GaSb-I, Bi-for-Ga substitution / r²SCAN+rVV10 with HSE06 band edges (remark: an unsure finite-size correction; spin-orbit coupling matters here, and is left out) / transition level above valence band (+1/0): 0.48 eV / transition level below conduction band (+1/0): 0.40 eV
SiC in F4̄3m, F_i at the 30° C-core Shockley partial, Burgers vector 1/6⟨112⟩, line along ⟨110⟩, glide plane (111), core structure: glide set, with its core atoms paired along the line, one defect per 12.3 Å of line / HSE06 on r²SCAN geometries (remark: the same calculation in r2SCAN missed its lab check in Si) / binding energy to the dislocation (positive if they attract, Fermi level 0.53 eV above the valence band): 3.45 eV / binding energy to the dislocation (positive if they attract, Fermi level 2.23 eV above the valence band): 4.00 eV
Rh(100)-mediated conversion of the BOC(CH₃)(CHC(CH₃)(O)) adsorbate to acetylacetonate and B adspecies, acac: acetylacetonate / RPBE//rev-vdW-DF2 (remark: not checked against measurements) / reaction energy (each species adsorbed separately): 0.21 eV
amorphous InGaO_x (In/Ga = 1/1), O atom (bonded to 1 In and 2 Ga; 3.20 Å from the defect) at an O vacancy (charge +2; the missing O was bonded to 2 In and 1 Ga; nearest metals In at 2.1 Å, In at 2.7 Å, Ga at 3.0 Å, Ga at 3.0 Å and Ga at 3.2 Å) / HSE06 on r²SCAN geometries (remark: such values missed their lab check; a learned potential made the glass; includes a lasting rearrangement of the glass; the sign means little, as η is near 1) / quadrupole coupling C_Q of ¹⁷O: 5.04 MHz
clean (100)-oriented TiN surface, O atom (bonded to S, and to Ti of the surface) of intact adsorbed SOCl2, coverage 0.86 × 10¹⁴ cm⁻² / r²SCAN on r²SCAN+rVV10 geometries (remark: partly dissociated, with a bond stretched by over 18%; at best metastable, as a reacted form is lower) / Bader charge of O (ground state): -1.22 e / Bader charge of O (with the core hole, counting its charge): -0.78 e / adsorbate's gain of Bader electrons with the core hole (which overstates the charge transfer): 0.72
Co substituting for Al at the NiAl(110)/Si-terminated 3C-SiC(111) coincidence interface, 1.16 nm² of interface per solute atom, surface cell ratio 10:14, relative rotation 10.9°, residual SiC strain 1.4% / -0.6% / r2SCAN meta-GGA (remark: not checked against measurements; an idealized interface, with no sites tried inside the SiC; includes a transfer of charge that parted faces wouldn't have) / free-surface segregation energy from a substitutional site in bulk NiAl (negative if bound) (solute on the SiC fracture surface): 1.60 eV
bixbyite Y₂O₃, Fe-for-Y substitution, charge +1, spin 2, on the Y site with 6 O at a mean 2.28 Å, about Ci symmetry, nucleus: O with 1 Fe at 1.94 Å and 3 Y at 2.39 to 2.42 Å, 1.94 Å from the atom with the most spin, mean of 2 alike / HSE06 hybrid DFT / net p spin on the atom (in its PAW sphere): -0.007 electrons
a-In–Ga–Zn–O with cation ratio In:Ga:Zn = 1:4:1, Ga atom (neighbours O at 1.86, 1.87, 1.90, 2.00 and 2.00 Å; nearest metal Zn at 3.09 Å; 4.56 Å from the defect) at an O vacancy holding one H (charge 0; as H on metal; the missing O was bonded to 2 Ga; nearest metals Ga at 1.7 Å, Ga at 2.1 Å, Ga at 2.7 Å, Zn at 2.8 Å and Zn at 3.1 Å) / HSE06 on r²SCAN geometries (remark: a learned potential made the glass; it may ionize in a larger cell; this form is never the stable one in HSE06) / net s spin on the atom (in its PAW sphere): 0.002 electrons / net p spin on the atom (in its PAW sphere): 0.001 electrons / net d spin on the atom (in its PAW sphere): 0.000 electrons